Simulation summary

We ran PBEsol ΔSCF on r²SCAN+rVV10 geometries on a surface Si atom (bonded to C and 2 Si, and to O of the adsorbate; 1.6 Å below the adsorbate-free surface's top heavy atom) beside reacted RuO4 (split into HORu (with H from the slab, on C) and 3 × O (on Si)) on silicon (111) surface with one CH3 bonded to every outermost atom (surface coverage 0.87 nm⁻²) (remark: its lab check passed, but had no case like this; other products may be lower) and found that its core-level Si 2p3/2 binding energy (from the vacuum level of the adsorbate-free surface, calibrated to one measured line) is 104.17 eV and its core-level Si 2p3/2 binding-energy shift (relative to the substrate's own line) is 0.97 eV.